Calculated properties

TiVSi in P-62m / DFT (PBEsol) / compression modulus 173 GPa
hexagonal InZr3N2 in No. 194 / r2SCAN meta-GGA / compression modulus 169 GPa